{"compound": "SnCs2F2Br2Cl2", "space_group": "Fmmm, No. 69", "method": "hybrid DFT (HSE06)", "volume [Å³/atom]": 32.8}